Q: What does HSE06 give for a neutral silicon self-interstitial (Si_i) in V2SiN2S2 (P-6m2) (simulation box of 28 atoms) (remark: doubtful)?
A: The calculated widest gap near the Fermi level is 0.229 eV and the calculated gap between filled and empty levels is 0.229 eV.

Q: What does HSE06 give for an aluminum dopant on a germanium site (Al_Ge) in PdGeSe3 (C2/m) (sublattice concentration 1/6) (remark: doubtful: it includes the strain energy of another functional's geometry)?
A: The substitution energy is -0.36 eV.